Simulation summary

Experimentally, Li (Im-3m) has a bulk modulus of 11.8 GPa (298 K, isothermal). At the DFT-PBE level, Li (space group Fm-3m) shows a bulk modulus K of 14 GPa. At the DFT (LDA) level, SiSn (space group Fm-3m) shows a bulk modulus K of 74 GPa.